DFT results

amorphous InGaZnO4 (cooled at 3 K/ps), O atom (bonded to 1 In, 2 Ga and 1 Zn; 2.93 Å from the defect) at an O vacancy holding one H (charge -1; as H on metal; the missing O was bonded to 3 In; nearest metals In at 1.9 Å, In at 1.9 Å, In at 2.0 Å, Zn at 2.9 Å and Ga at 3.5 Å)
functional: LAK on r²SCAN geometries
remark: such values missed their lab check; a learned potential made the glass; metals trap two of the electrons, and in HSE06 such forms are almost never as stable as charge +1; includes a lasting rearrangement of the glass
¹⁷O quadrupole coupling constant (C_Q): 3.20 MHz

amorphous In-Ga-Zn-O (In:Ga:Zn = 3:1:2), O atom (neighbours Ga at 1.87 Å (which has 4 O), In at 2.15 Å (5 O), In at 2.17 Å (5 O); 2.83 Å from the defect) at an O vacancy holding one H (charge +1; as H on metal; the missing O was bonded to 1 In, 1 Ga and 2 Zn; nearest metals Zn at 2.0 Å, Zn at 2.0 Å, In at 2.5 Å, Ga at 2.9 Å and Ga at 3.2 Å)
functional: HSE06 on r²SCAN geometries
remark: such values missed their lab check; a learned potential made the glass
¹⁷O quadrupole coupling constant (C_Q): 4.38 MHz
quadrupolar asymmetry: 0.44

amorphous In-Ga-Zn oxide (In:Ga:Zn = 2:1:1), O atom (bonded to 2 In and 1 Ga; 3.26 Å from the defect) at an O vacancy (charge +2; the missing O was bonded to 2 In and 1 Zn; nearest metals In at 2.2 Å, Zn at 2.4 Å, In at 2.4 Å, In at 3.1 Å and Zn at 3.2 Å)
functional: HSE06 on r²SCAN geometries
remark: such values missed their lab check; a learned potential made the glass
¹⁷O quadrupole coupling constant (C_Q): 5.77 MHz

amorphous In-Ga oxide (In:Ga = 1:5), O atom (bonded to 3 Ga; 3.36 Å from the defect) at an O vacancy (charge 0; the missing O was bonded to 3 Ga; nearest metals Ga at 1.4 Å, Ga at 1.5 Å, Ga at 2.3 Å, Ga at 2.7 Å and Ga at 3.4 Å)
functional: HSE06 on r²SCAN geometries
remark: such values missed their lab check; a learned potential made the glass; includes a lasting rearrangement of the glass; the sign means little, as η is near 1
¹⁷O quadrupole coupling constant (C_Q): 5.45 MHz

amorphous In-Zn oxide (In:Zn = 1:1), O atom (bonded to 4 In; 3.62 Å from the defect) at an O vacancy (charge 0; the missing O was bonded to 3 In and 1 Zn; nearest metals Zn at 1.8 Å, In at 2.0 Å, In at 2.5 Å, In at 2.7 Å and Zn at 2.8 Å)
functional: LAK on r²SCAN geometries
remark: such values missed their lab check; a learned potential made the glass; the sign means little, as η is near 1
¹⁷O quadrupole coupling constant (C_Q): -1.38 MHz

amorphous ternary oxide containing indium and gallium in a mole ratio of 1 to 1, O atom (neighbours Ga at 1.91 Å (which has 5 O), In at 2.09 Å (4 O), In at 2.13 Å (5 O); 3.06 Å from the defect) at an O vacancy (charge 0; the missing O was bonded to 2 In and 1 Ga; nearest metals In at 1.8 Å, In at 2.3 Å, Ga at 3.0 Å, Ga at 3.1 Å and Ga at 3.3 Å)
functional: r2SCAN meta-GGA
remark: such values missed their lab check; a learned potential made the glass; the sign means little, as η is near 1
¹⁷O quadrupole coupling constant (C_Q): 3.86 MHz
quadrupolar asymmetry: 0.93

amorphous In-Ga-Zn-O (In:Ga:Zn = 1:3:6), O atom (bonded to 1 In, 1 Ga and 2 Zn; 3.76 Å from the defect) at interstitial H (charge -1; as a hydroxyl; nearest metals Ga at 2.3 Å, Zn at 2.4 Å, Zn at 2.7 Å, Zn at 2.8 Å and In at 3.0 Å)
functional: HSE06 on r²SCAN geometries
remark: such values missed their lab check; a learned potential made the glass; metals trap two of the electrons, and in HSE06 such forms are almost never as stable as charge +1; the sign means little, as η is near 1
¹⁷O quadrupole coupling constant (C_Q): -1.38 MHz

amorphous In-Ga-Zn-O (In:Ga:Zn = 1:1:2), O atom (bonded to 1 In, 1 Ga and 2 Zn; 3.15 Å from the defect) at interstitial H (charge -1; as H on metal; nearest metals Zn at 1.7 Å, Zn at 1.7 Å, Zn at 2.7 Å, In at 2.9 Å and Zn at 3.0 Å)
functional: LAK on r²SCAN geometries
remark: such values missed their lab check; a learned potential made the glass; usually not the lowest form at this charge
¹⁷O quadrupole coupling constant (C_Q): -4.10 MHz

amorphous In-Ga-Zn-O (In:Ga:Zn = 2:2:1), O atom (bonded to 2 Ga and 1 Zn at 1.85 to 2.02 Å), undefected host, quenched structure no. 4
functional: HSE06 on r²SCAN geometries
remark: such values missed their lab check; a learned potential made the glass
¹⁷O quadrupole coupling constant (C_Q): 4.20 MHz

amorphous In-Ga-Zn-O (In:Ga:Zn = 3:2:1), O atom (bonded to 1 In, 2 Ga and 1 Zn at 1.95 to 2.31 Å), undefected host, quenched structure no. 2
functional: r2SCAN meta-GGA
remark: such values missed their lab check; a learned potential made the glass
¹⁷O quadrupole coupling constant (C_Q): 3.16 MHz
quadrupolar asymmetry: 0.59

amorphous In-Ga-Zn-O (In:Ga:Zn = 5:1:3), O atom (bonded to 2 In and 2 Zn; 3.63 Å from the defect) at interstitial H (charge -1; as H on metal; nearest metals In at 1.8 Å, In at 2.1 Å, Zn at 2.3 Å, In at 3.2 Å and In at 3.3 Å)
functional: HSE06 on r²SCAN geometries
remark: such values missed their lab check; a learned potential made the glass; usually not the lowest form at this charge; includes a lasting rearrangement of the glass; the sign means little, as η is near 1
¹⁷O quadrupole coupling constant (C_Q): -2.56 MHz

amorphous In-Ga-Zn-O (In:Ga:Zn = 5:1:6), O atom (bonded to 1 In and 3 Zn; 3.32 Å from the defect) at an O vacancy (charge 0; the missing O was bonded to 1 In, 1 Ga and 1 Zn; nearest metals Ga at 1.5 Å, Zn at 1.7 Å, In at 2.4 Å, Zn at 3.2 Å and In at 3.7 Å)
functional: LAK on r²SCAN geometries
remark: such values missed their lab check; a learned potential made the glass
¹⁷O quadrupole coupling constant (C_Q): 1.25 MHz

amorphous In-Ga-Zn-O (In:Ga:Zn = 2:3:1), O atom (bonded to 1 In, 2 Ga and 1 Zn at 1.82 to 2.29 Å), undefected host, quenched structure no. 2
functional: HSE06 on r²SCAN geometries
remark: such values missed their lab check; a learned potential made the glass
¹⁷O quadrupole coupling constant (C_Q): -3.82 MHz